DFT results

Sc6FeAg2 (space group Amm2) (+1.6% biaxial strain in the (010) plane) was studied in MACE-MPA-0 (machine-learned potential), where its cell volume per atom equals 21 Å^3/atom.